NiO2 (R-3m) (initial space group R-3m) was studied in PBE+D3(BJ), where its energy relative to the I4/m structure equals -35.80 meV/atom.
cubic PbTiO3 (Pm-3m) (started as Pmmm) was studied in DFT (PBE) (remark: doubtful: it includes the strain energy of another functional's geometry), where its energy relative to the I4/m structure equals 41.45 meV/atom.
Within revPBE+U, MgMoO6Pb2 (Fm-3m) is found to have an energy relative to the I4/m structure of 9.22 meV/atom.
Br3Li6N (I4/m) (relaxed from the Cm phase) was studied in DFT (PBE), where its energy relative to the I4/m structure equals 0.000 meV/atom.
Within MACE-MPA-0 (machine-learned potential), cubic PbZrO3 (Pm-3m) (started as Pmmm) is found to have an energy relative to the I4/m structure of 28.68 meV/atom.
Within r2SCAN meta-GGA, cubic double perovskite Sr2CdWO6 (Fm-3m) is found to have an energy relative to the I4/m structure of 52.19 meV/atom.
Within CHGNet 0.3.0 (machine-learned potential), O6Sr2TiZr (Fm-3m) is found to have an energy relative to the I4/m structure of 12.15 meV/atom.